First-principles data

r2SCAN+rVV10 run on amorphous SiO2 surface with OH at an areal density of 4.1 nm⁻², C atom (in a molecule with no bond to the surface; bonded to 3 H and N) of intact adsorbed MeNH2, adsorption density 0.69 nm⁻² (remark: one small patch, and a learned potential made the glass; the surface is metastable, as it has a lower form) finished: bond length C-H = 1.09 Å, bond length C-N = 1.47 Å, height above the adsorbate-free surface's top heavy atom = 0.5 Å